DFT (PBE) run on Ta3Ge2Si4 in C2, (001)-oriented surface, 6.7 Å thin film finished: mean NN distance = 2.607 Å, slab thickness between the outermost nuclei = 4.855 Å, minimum interatomic distance = 2.539 Å